First-principles data

HgCd3S2Se2 in P3m1
functional: HSE06@PBE
calculated electronic band gap: 1.13 eV

WGe2 in I4/mmm
functional: PBE
volume per atom: 15.6 Å^3/atom